When CuTiS2 [No. 160] is calculated with r²SCANh, the E_form is -1.16 eV/atom. When La4CuAu2As8 [No. 1] is calculated with r2SCAN, the E_form is -0.99 eV/atom.